* tetragonal ZnPtTeO6 (space group No. 102), (110) slab: r²SCAN γ_surf 1.27 J/m2
* tetragonal AgGaSi2As2P2 (space group No. 81): r²SCAN ΔHf -0.19 eV/atom
* tetragonal Zr2OsIrSb2 (space group No. 115): r²SCAN magnetic moment 0.00 μ_B/atom
* YTiO3 (space group Pnma): r2SCAN+U shear modulus G 54 GPa, tensile modulus 143 GPa
* tetragonal MgMnVF6 (space group No. 102): r2SCAN+U shear modulus G 36 GPa, tensile modulus 97 GPa
* monoclinic Pb4TiSn2TeO13 (space group No. 4): r2SCANh ΔHf -1.75 eV/atom
* cubic Zr7MnCo12CuSn7 (space group No. 216): GGA-PBEsol shear modulus G 76 GPa, tensile modulus 196 GPa
* orthorhombic ordered Hf0.5Zr0.5O2 (space group No. 65), temperature: 300, grain: 20: r²SCAN LTC in the direction of easiest heat flow at 300 K from the phonon Boltzmann equation at the r2SCAN level 27.52 W/m·K, average LTC at 300 K excluding isotope scattering, from r2SCAN Boltzmann transport calculations 20.05 W/m·K, four-phonon (4ph) share of scattering among the phonons responsible for heat transport at 300 K from the Peierls–Boltzmann equation in r2SCAN 6.0 %, cutoff MFP giving half of the total lattice thermal conductivity at 300 K by the BTE with the r2SCAN meta-GGA 35.2 nm, r2SCAN phonon thermal conductivity in the a direction at 300 K from Boltzmann transport theory 15.19 W/m·K, b-axis lattice thermal conductivity at 300 K from the Boltzmann transport equation with r2SCAN 16.86 W/m·K